Calculated properties

IrLi2Zn [F-43m]; DFT (PBEsol); lowest zone-center optical phonon frequency (negative if imaginary): 166.1 cm^-1
Ir2MoRh [P3m1]; SevenNet-0 (machine-learned potential); lowest zone-center optical phonon frequency (negative if imaginary): 49.29 cm^-1
vacancy-ordered double perovskite caesium hafnium iodide, +2% biaxial strain parallel to (110); r2SCAN meta-GGA; lowest zone-center optical phonon frequency (negative if imaginary): 10.20 cm^-1; relative permittivity εr (electronic contribution, averaged over directions): 3.653; zero-frequency electronic refractive index (directional average): 1.911
AlCuNi [P3m1]; PET-OMat-S (machine-learned potential); lowest zone-center optical phonon frequency (negative if imaginary): 109.4 cm^-1